Calculated properties

According to r2SCAN+rVV10, trigonal Cd1 Cl6 Rh1 Tl1 (space group P312) has a formation enthalpy of -1.14 eV per atom.